DFT results

diffusion Monte Carlo on cohesion (with LDA's fixed nodes, against r2SCAN) run on ordered MgSiAs₀.₅P₁.₅ (space group No. 5) finished: ΔE_coh (DMC − DFT) = -0.01 eV per atom